Computed values

Compound, Space group, System, Functional, Remark, Result
Pt₄S₄Se₃Te, No. 6, "neutral platinum vacancy (site 3 of 4), 24-atom cell, μi = μi(pure element)", r2SCAN+D3(BJ), -, formation energy E_f 2.74 eV
4Ha-TaSe₂, -, "selenium-site sulfur (site 1 of 4), 1 of 24 replaced", SG4, -, average DOS within approximately ±0.4 eV of the Fermi level 0.663 states/eV per atom
(010)-oriented Ca₃Ni₂Ga₃ surface, No. 12, t_film = 6.1 Å, HSE, -, computed Eg 0.00 eV
NbOBr₂, -, "niobium-site antimony in a sheet, 1 of 8 replaced", r²SCAN, -, conduction band minimum below the vacuum level 5.13 eV
Nb₄AlGeC₂, No. 187, "germanium-site bismuth, 25% Bi substitution", r²SCAN, -, average DOS within approximately ±0.4 eV of the Fermi level 0.416 states/eV per atom
Y₄Ga₂O, No. 139, "neutral oxygen vacancy, 35-atom simulation cell", HSE, -, average DOS within approximately ±0.4 eV of the Fermi level 0.308 states/eV per atom
scheelite SrWO4, I41/a, "(101) surface, 14.8 Å film", GGA-PBEsol, -, VBM depth below vacuum 5.84 eV
HfTaSi, -, "(100) slab, slab thickness of about 11 Å, surface indexed in the ordered cell", HSE, -, average DOS within approximately ±0.2 eV of the Fermi level 0.500 states/eV per atom
LaAgSeTe, No. 14, "neutral selenium-on-tellurium antisite, 32-atom simulation cell", r²SCAN, -, computed largest energy gap near the Fermi level 1.000 eV; computed ε(lowest unoccupied) − ε(highest occupied) 1.000 eV
MnPbTeO6, P312, "neutral F interstitial, 27-atom cell", r2SCAN+rVV10, not the ground state, net spin magnetization integrated over the cell 8 Bohr magnetons; maximum spin magnetic moment on a single atom 2.567 Bohr magnetons
Tl₂O₂ClBr, No. 25, "two-dimensional structure, 2-layer", MS1, doubtful, directionally averaged hole effective mass (harmonic mean) 2.001 mₑ
CaGa4O7, C2/c, -, LDA, doubtful: it includes the strain energy of another functional's geometry, formation energy per atom -2.38 eV atom⁻¹